{"formula": "YPt4In4(0001) surface", "sg": "P6_3/mmc", "xc": "RPBE", "remark": "on (0001), next to Pt", "final-state energy E_FS for H2 dissociation (adjacent fragments, RPBE) [eV]": 0.20}